Computed values

[r2SCAN meta-GGA] RbBe₂F₅ in C2, [001], [010] shear strain component = +4.5%: static permittivity = 4.6